{"formula": "LaS2", "sg": "Pnma", "xc": "r2SCAN+D3(BJ)-ATM", "computed band gap [eV]": 0.89}
{"formula": "RbCsAu4AsP", "sg": "F222, no. 22", "xc": "vdW-DF-cx", "computed band gap [eV]": 1.34}
{"formula": "AlB2 (aluminum diboride)", "case": "thin (11-20)-oriented layer, ≈8-Å-thick layer", "xc": "hybrid DFT (HSE06)", "computed band gap [eV]": 0.00}
{"formula": "AuCu2Sn3 (11-20)", "sg": "R-3, no. 148", "case": "t_film = 3.6 Å", "xc": "optB88-vdW", "computed band gap [eV]": 0.00}
{"formula": "Hf2Te3SCl4", "sg": "Cm", "xc": "rev-vdW-DF2", "computed band gap [eV]": 0.40}
{"formula": "SrMgSn (010)", "sg": "Pnma, no. 62", "case": "t_film = 9.7 Å", "xc": "hybrid DFT (HSE06)", "computed band gap [eV]": 0.41}
{"formula": "Ga2SSeTe (010)", "sg": "Cm, no. 8", "case": "t_film = 3.9 Å", "xc": "GW (G₀W₀@r2SCAN)", "computed band gap [eV]": 4.37}
{"formula": "ScVO3", "sg": "R-3, no. 148", "xc": "HISS", "computed band gap [eV]": 4.08}